Calculated properties

a mean-field microkinetic model on r2SCAN+rVV10//rev-vdW-DF2 (worse than guessing on published processes) run on thermal ALD of TiSi2 on Si/Ti-terminated C54-TiSi2(131) (axes a < b < c) from Ti(C6H6)2, then SiH4, then H2, doses: 10 Pa for 2 s then 100 Pa for 10 s then 100 Pa for 10 s, with 5 s purges (remark: this model missed its lab check; the model has no sink for the precursor's carbon, so any that stays limits growth; saturation is unsure, as dense layers rebuild the surface; self-limited growth, with solid SiC favoured) finished: net growth per cycle (GPC) of Si at 300 °C = 0.39 atoms/nm², net growth per cycle (GPC) of Ti at 300 °C = 0.20 atoms/nm²